First-principles data

Formula & Symmetry & Theory & Remark & Result \\
\hline
ZnInGaS$_{4}$ & I$\bar{4}$ & r²SCAN & - & u$_{rms}$ of Zn along c at 298 K 0.115 Å; rms displacement of Zn perpendicular to c at 298 K 0.109 Å; u$_{rms}$ of In along c at 298 K 0.110 Å; rms displacement of In perpendicular to c at 298 K 0.100 Å; u$_{rms}$ of Ga along c at 298 K 0.093 Å; rms displacement of Ga perpendicular to c at 298 K 0.107 Å \\
Zr2FePdBi2 & I-42d & r²SCAN+SOC & The undoped crystal's own electrons and holes change the coefficient by 10 μV/K or more up to 10¹⁸ per cm³ at 600 K and up to 10¹⁹ at 900 K, and the second set's often at heavier doping and lower temperature too. Those values, of which some even have their sign reversed, hang on the gap, and on giving electrons and holes the same relaxation time. HSE06 gives these bands a gap of 1.00 eV & Seebeck coefficient S of the undoped material at 600 K -115 μV K⁻¹; Seebeck coefficient S of the undoped material at 900 K -81 μV K⁻¹ \\